Simulation summary

Task: estimate the HSE06 on r²SCAN geometries result for a Zn atom (bonded to 4 O at 1.90 to 2.17 Å) in amorphous InGaZnO4 of low density (4.75 g/cm³) (defect-free, quenched sample 2) (remark: such values missed their lab check; a learned potential made the glass).
Answer: ⁶⁷Zn quadrupolar coupling constant C_Q 24.6 MHz